DFT results

r²SCAN+rVV10 predicts that the reaction Ru(tmm)(CO)3 → C7H5O3Ru* + H* (by C-H scission; Ru(tmm)(CO)3 = tricarbonyl(trimethylenemethane)ruthenium) at a full inhibitor layer of (dimethylamino)trimethylsilane (bound by SiMe3(NMe2) → SiC5H14N* + ½ H2; 1.8 per nm²) on bare platinum(111) (supercell area of 1.67 nm²) (remark: the inhibitors move aside, over an unknown barrier) has a reacting C-H distance at the transition state of 1.48 Å, a reacting H-Pt distance at the transition state of 1.61 Å and a reacting C-Pt distance at the transition state of 2.07 Å. r²SCAN + Landauer transport gives the Σ5 (310)[001] symmetric tilt grain boundary in bcc W (remark: this method missed its lab check; may not be converged) a specific resistance of 1.13 fΩ m², a mean electron reflection probability of 49.6 % and a Landauer conductance per area of 0.4388 ×10¹⁵ S/m². transition-state theory on rev-vdW-DF2//r²SCAN+rVV10 gives MoOCl4 adsorbed on a full inhibitor layer of (dimethylamino)trimethylsilane (bound by SiMe3(NMe2) + H* → SiC3H9* + C2H7N; 2.8 per nm²) on amorphous SiO2 with 4.1 OH per nm² (1.45 nm² cell, gas at 10 Pa) (remark: not checked against measurements; one patch of a glass that a learned potential made; the slab has a lower form; with estimated vibrations) a log10 of the equilibrium fractional coverage by the intact molecule, ignoring reactions (400 °C) of -10.2. rev-vdW-DF2 with HSE06 band edges gives calcium substituting for silicon (Ca_{Si}) in 4H-SiC (site 2a, first shell 4 × C at 1.88 Å on average, μ_i = μ_i(elemental)) (remark: not converged with the cell's size; not checked against measurements) a formation energy with Fermi level in mid gap of 5.27 eV and a most stable charge with Fermi level in mid gap of -1 e. transition-state theory on r²SCAN+rVV10 gives the reaction O-H* + GeCl4 → O-GeCl3* + HCl on amorphous Al2O3 with 7.2 OH per 100 Å² of surface (supercell area 1.11 nm², p_gas = 10 Pa) (remark: this method missed its lab check on sticking probabilities; one patch of a glass that a learned potential made; the slab has a lower form) a log10 of the reverse rate constant in s⁻¹ (250 °C) of 9.4 and a log10 of the reaction probability per collision (250 °C) of 0.0. ωB97M-V//ωB97X-D3(BJ) predicts that the breakup of the free negative ion RuH2(CO)4⁻ into RuH(CO)4⁻ and H fragments (remark: not checked against measurements; far from the other functionals) has a dissociation energy at 0 K of 0.91 eV. r²SCAN ΔSCF gives the selenium-tin pair (Se_{Si}–Sn_{Si}) in Si-I (charge 0, atom: Si with 3 Si at 2.32 to 2.34 Å and 1 Se at 2.53 Å, 2.5 Å from the defect) (remark: such values missed their lab check; one k-point can split like atoms by about 0.3 eV; the frozen core may make Si's shifts 10 to 20% too large; less sure, as charge may have moved towards the hole) a core-level Si 2p binding-energy shift (relative to the perfect crystal) of -0.06 eV and a final-state (screening) part of the Si 2p shift (relative to the perfect crystal) of -0.50 eV. r²SCAN+rVV10 gives the reaction Ru(PhEt)(Et-chd) → Ru(PhEt)* + Et-chd (Ru(PhEt)(Et-chd) = (1-ethyl-1,4-cyclohexadiene)(ethylbenzene)ruthenium) on amorphous TiO2 with 4.1 OH per 100 Å² of surface (supercell area of 1.46 nm²) (remark: not checked against measurements; its electronic state is in doubt; may be too low, as electrons probably enter the slab's coarsely sampled conduction band; one patch of a glass that a learned potential made) a reaction energy (from the separated reactants to the separated products) of 0.55 eV. HSE06 on r²SCAN geometries predicts that an O atom (bonded to 4 In; 3.42 Å from the defect) at an O vacancy (charge 0; the missing O was bonded to 3 In; nearest metals In at 1.5 Å, In at 1.9 Å, In at 2.9 Å, In at 3.5 Å and In at 3.7 Å) in a-InGaZnO (In:Ga:Zn = 4:1:1) (remark: such values missed their lab check; a learned potential made the glass; the structure isn't a minimum in HSE06) has a quadrupole coupling C_Q of ¹⁷O of -2.11 MHz. r²SCAN+rVV10 predicts that polar orthorhombic HfO2 (space group 29) with cation-site La at 6.25% and compensating O vacancies on 1.56% of the O sublattice (biaxially strained (-1%) (001) film, one Hf30La2O63 special quasi-random supercell, monodomain state, direction 1 the long axis and direction 3 the polar axis, with P measured from fluorite) (remark: not checked against measurements) has a piezoelectric constant d33,f of a clamped film (along its normal) of -3.08 pm/V. PBE0-D3(BJ)//ωB97X-D3(BJ) predicts that the gas-phase dissociation HfCp(NH2)2 → Hf(NH2)2 + Cp (remark: not checked against measurements; the spin-orbit correction may lower a closed shell slightly too much) has a bond dissociation energy at 0 K of 4.36 eV. ωB97X-D3(BJ) predicts that the vapor-phase ligand metathesis of HfCl4 with BH3 giving HfHCl3 and BH2Cl has a Hf-H distance (new bond in the first product) of 1.83 Å, a Hf-H Mayer bond order (new bond in the first product) of 0.98 and a Hirshfeld charge on the Hf in the first product of 0.66 e. r²SCAN + Landauer transport gives S at the (3 -4 0)/(2 -11 10) Σ75 asymmetric GB (52.2°) of fcc Rh (lowest-energy configuration found, 3.69 solute atoms/nm²) (remark: this method missed its lab check on pure metals' clean boundaries) a specific resistance added to the clean boundary's of 0.117 fΩ m², a specific resistance of 0.531 fΩ m², a mean electron reflection probability (incident from the (3 -4 0) grain) of 55.5 %, a mean electron reflection probability (incident from the (2 -11 10) grain) of 55.1 % and a Landauer conductance per area of 1.041 ×10¹⁵ S/m². r²SCAN+rVV10 predicts that an inhibitor layer of acetic acid (bound by AcOH + OH* → C2H3O2* + H2O) on disordered RuO2 on Ru(0001) with an OH density of 3.8 nm⁻² (ruthenium native-oxide model) (in-plane cell area 1.57 nm², areal density of 0.6 molecules/nm²) (remark: one patch of a glass that a learned potential made; sensitive to the site) has a fraction of the surface covered by the molecules' van der Waals spheres of 0.11, a diameter of the widest opening of 11.2 Å and a mean height of the molecules' top atoms above the surface of 2.1 Å. r²SCAN-D4//ωB97X-D3(BJ) gives the gas-phase dissociative electron attachment e⁻ + LaCp → La + Cp⁻ (remark: not checked against measurements; a ground state's spin is unsure; an atom's spin-orbit lowering may be too small) a thermochemical threshold energy at 0 K of 2.29 eV. transition-state theory on HSE06-D3(BJ)//r²SCAN+rVV10 gives HfCl4 adsorbed on a full inhibitor layer of acetic acid (bound by AcOH + OH* → C2H3O2* + H2O; 5.6 per nm²), less one molecule per cell, on Cu2O(100) with 5.6 bridging OH per nm² (a model of copper's native oxide) (1.43 nm² cell, gas at 10 Pa) (remark: not checked against measurements; with estimated vibrations) a log10 of the equilibrium fractional coverage by the intact molecule, ignoring reactions (250 °C) of 0.0. ωB97M-V//ωB97X-D3(BJ) predicts that gaseous MoH2F3⁺ (rearranged, cation of: trifluorodihydridomolybdenum) has a ground-state spin multiplicity of 3. detailed balance with unit sticking on rev-vdW-DF2 predicts that adsorbed CH3CH2CHCH2 on Ir(111) (remark: this method missed its lab check on binding energies) has a log10 of the desorption rate constant in s⁻¹ (200 °C) of 3.2, a log10 of the desorption rate constant in s⁻¹ (300 °C) of 5.7 and a log10 of the desorption rate constant in s⁻¹ (400 °C) of 7.5. RPBE predicts that C at the coincidence interface of Cu(111) with Ru(0001) (one solute atom per 0.72 nm², matched at 13:12 surface cells, rotated by 16.1°, Ru strained by -2.7% and -2.7%) (remark: the same calculation in r2SCAN missed its lab check; an idealized interface, with no sites tried inside the Ru; the conductor would break within itself first) has a Rice-Wang change in the work of separation per solute atom (negative if embrittling) (solute on the Ru fracture surface) of -0.33 eV. ωB97M-V//ωB97X-D3(BJ) gives the gas-phase dissociation AlCl(OtBu)⁺ (rearranged) → Al(OtBu)⁺ + Cl (remark: not checked against measurements) a dissociation energy at 0 K of 4.60 eV. PBEsol ΔSCF on r²SCAN geometries predicts that the boron-fluorine pair (B_{Ga}–F_{N}) in wurtzite GaN (P6_3mc) (charge +2, atom: N with 1 B at 1.52 Å and 3 Ga at 2.03 to 2.04 Å, 1.5 Å from the defect) (remark: such values missed their lab check) has a core-level N 1s binding-energy shift (relative to the perfect crystal) of 1.20 eV. RPBE//rev-vdW-DF2 predicts that the reaction CHCHCCH* + O* → CHCHCC* + OH* on the Ru(10-15) surface (remark: not checked against measurements) has a reaction energy (each species adsorbed separately) of -0.02 eV. scalar-relativistic r²SCAN predicts that an isolated Ti⁰–Se⁰ atom pair (lowest electronic state found, unrestricted calculation) has a net number of unpaired spins (0.6 Å apart) of 0.00, a net number of unpaired spins (0.7 Å apart) of 0.00, a net number of unpaired spins (0.8 Å apart) of 0.00, a net number of unpaired spins (0.9 Å apart) of 0.00, a net number of unpaired spins (1 Å apart) of 2 and a net number of unpaired spins (1.1 Å apart) of 4. DFT-r2SCAN gives a Zn atom (bonded to 4 O; 3.46 Å from the defect) at an O vacancy (charge 0; the missing O was bonded to 2 In, 1 Ga and 1 Zn; nearest metals In at 1.7 Å, Zn at 1.9 Å, In at 2.5 Å, Ga at 2.6 Å and Zn at 3.5 Å) in a-InGaZnO (In:Ga:Zn = 4:2:3) (remark: not checked against measurements; a learned potential made the glass; it may ionize in a larger cell; with the core hole its sign may differ) an initial-state Zn 1s binding-energy shift (relative to its element's mean in the defect-free film) of 0.39 eV and an initial-state Zn 1s binding-energy shift (relative to the same atom without the defect) of 0.03 eV.